Calculated properties

| compound | space group | system | method | result |
|---|---|---|---|---|
| Ag4 Sb1 Se4 | C2/m, no. 12 | - | PBEsol | unit-cell edge length a 12.98 angstrom; lattice parameter b 3.948 angstrom; c 10.31 angstrom; density 6.954 g cm⁻³; average nearest-neighbour interatomic distance 2.612 angstrom; angle β between the conventional lattice vectors a and c 128.2 ° |
| ilmenite MgTiO3 | - | Mn(Mg), 1 out of 8 | r2SCAN | unit-cell edge length a 5.063 angstrom; c 13.91 angstrom; average distance from the dopant site to its 6 nearest neighbors 2.142 angstrom; volume change per atom 0.618 % |
| As2 Ge2 Te5 | P-3m1, no. 164 | Sn(Ge), doped with 12.5% tin | r²SCAN+rVV10 | unit-cell edge length a 4.127 angstrom; c 16.96 angstrom; average distance from the dopant site to its 6 nearest neighbors 3.039 angstrom; volume change per atom 1.544 % |
| Nb1 S1 | P3m1, no. 156 | Ba(Nb), 1 out of 18 | r2SCAN | unit-cell edge length a 3.345 angstrom; c 3.372 angstrom; average distance from the dopant site to its 6 nearest neighbors 2.758 angstrom; volume change per atom 4.568 % |